According to LDA+U, Ga₂CuAgO₄ in No. 187 has a computed Eg (direct) of 2.250 eV.
At the HSE12 level, ordered Sc₀.₇₅In₀.₂₅N in No. 47 (+1.2% isotropic strain within the (010) plane) shows a computed Eg (direct) of 2.149 eV.
At the r²SCAN50 level, Cd2ZnO3 in Cc (at 5 GPa) shows a computed Eg (direct) of 4.409 eV.
According to DD-RSH-CAM, CdAgNaGeSe₄ in No. 82 (uniaxial [100] strain of +1%) has a computed Eg (direct) of 2.326 eV.